Simulation summary

With HSE06, we obtain for NiIn3 (space group P42/mnm) a theoretical band gap of 0.00 eV.